First-principles data

We ran rev-vdW-DF2 on SiH₂CH₃ adsorbed on Si-terminated tetragonal MoSi₂(112) precovered with 1.8 C₆H₆ per nm² (1.65 nm² of surface per periodic cell) and found that its Bader charge on the adsorbate (net) is 0.00 e, its ΔΦ_ads is 0.06 eV and its highest unscaled harmonic adsorbate frequency ω_max is 3017 1/cm.

We ran rev-vdW-DF2 on HI adsorbed on Ru(0001) precovered with 2.0 CH2CHCHCH2 per nm² (1.02 nm² cell) and found that its Bader charge on the adsorbate (net) is -0.01 e, its ΔΦ_ads is -0.19 eV and its highest unscaled harmonic adsorbate frequency ω_max is 1390 1/cm.

When NH₂ on the methylcyclopentadienyl-modified Rh(211) slab (initial MeCp surface density 1.7 per nm²) (1.78 nm² of surface per periodic cell) is calculated with rev-vdW-DF2 (remark: the layer has a lower arrangement that the search missed), the Bader charge on the adsorbate (net) is -0.28 e, the ΔΦ_ads is -0.17 eV and the highest unscaled harmonic adsorbate frequency ω_max is 3442 1/cm.

When H2O2 adsorbed on Ir(111) precovered with 1.9 (Cp) per nm² (1.61 nm² cell) is calculated with rev-vdW-DF2 (remark: the layer has a lower arrangement that the search missed), the Bader charge on the adsorbate (net) is -0.06 e, the ΔΦ_ads is 0.17 eV and the highest unscaled harmonic adsorbate frequency ω_max is 3355 1/cm.

We ran rev-vdW-DF2 on CH₂CH* on Al/Ru-terminated RuAl(110) (remark: some starts fell apart, so it may be short-lived) and found that its Bader charge on the adsorbate (net) is -0.69 e, its work function change upon adsorption at one adsorbate per 1.01 nm² is -0.18 eV and its highest unscaled harmonic adsorbate frequency ω_max is 3034 1/cm.

We ran rev-vdW-DF2 on CH₃CHCCHCCHCH* on Co/Si-terminated CoSi₂(110) and found that its Bader charge on the adsorbate (net) is -2.30 e, its work function change upon adsorption at one adsorbate per 1.21 nm² is -0.67 eV and its highest unscaled harmonic adsorbate frequency ω_max is 3044 1/cm.

We ran rev-vdW-DF2 on CH₃ on CH₃-covered Al/Ni-terminated NiAl(110) (7.5 CH₃ per nm² precoverage) (0.94 nm² of surface per periodic cell) (remark: the layer rearranges into a lower form than its reference) and found that its Bader charge on the adsorbate (net) is -0.55 e, its ΔΦ_ads is -0.16 eV and its highest unscaled harmonic adsorbate frequency ω_max is 2911 1/cm.

When atomic H adsorbed on Al/Ir-terminated IrAl(110) precovered with 7.8 Cl per nm² (1.02 nm² cell) is calculated with rev-vdW-DF2, the Bader charge on the adsorbate (net) is -0.26 e, the ΔΦ_ads is 0.00 eV and the highest unscaled harmonic adsorbate frequency ω_max is 1988 1/cm.

When SiH4 adsorbed on Ru/Si-terminated CsCl-type RuSi(110) precovered with 7.2 Cl per nm² (0.97 nm² cell) is calculated with rev-vdW-DF2 (remark: the surface itself rearranges; the layer rearranges into a higher form than its reference, and a lower one may exist), the Bader charge on the adsorbate (net) is 0.17 e, the ΔΦ_ads is -0.16 eV and the highest unscaled harmonic adsorbate frequency ω_max is 2227 1/cm.

When N₂ adsorbed on Mo(110) with a precoverage of 2.9 (CH₃)₃CN nm⁻² (1.75 nm² of surface per periodic cell) is calculated with rev-vdW-DF2, the Bader charge on the adsorbate (net) is -1.46 e, the ΔΦ_ads is 0.02 eV and the highest unscaled harmonic adsorbate frequency ω_max is 1106 1/cm.

When adsorbed Si₂H₆ on rutile TiO₂(110) after fluorination to 5.2 terminal plus 5.2 bridging F per nm² (non-dissociative adsorption, θ = 0.87 nm⁻²) is calculated with r²SCAN+rVV10 (remark: the surface is metastable, as it has a lower form; at best metastable, as a reacted form is lower in r2SCAN+rVV10; some Bader basins are ill defined), the Bader charge on the adsorbate (net, positive for electron loss) is 0.04 e.

We ran rev-vdW-DF2 on atomic Ir adsorbed on Si-terminated IrSi(011) (axes b < a < c) precovered with 10.2 P per nm² (1.57 nm² cell) (remark: the surface itself rearranges; the layer rearranges into a higher form than its reference, and a lower one may exist; an adsorbed state may be short-lived) and found that its Bader charge on the adsorbate (net) is -0.34 e, its ΔΦ_ads is 0.13 eV and its highest unscaled harmonic adsorbate frequency ω_max is 173 1/cm.

When NiCp(NO) adsorbed on Si-terminated NiSi2(111) precovered with 15.6 Si per nm² (1.15 nm² cell) is calculated with rev-vdW-DF2 (remark: the surface itself rearranges), the Bader charge on the adsorbate (net) is -1.83 e, the ΔΦ_ads is -0.38 eV and the highest unscaled harmonic adsorbate frequency ω_max is 3159 1/cm.

We ran r²SCAN+rVV10 on RuCp2 adsorbed on bare amorphous HfO2 (non-dissociative adsorption, θ = 0.84 nm⁻²) (remark: one small patch, and a learned potential made the glass) and found that its Bader charge on the adsorbate (net, positive for electron loss) is 0.08 e and its ΔE_vac on adsorption is -0.95 eV.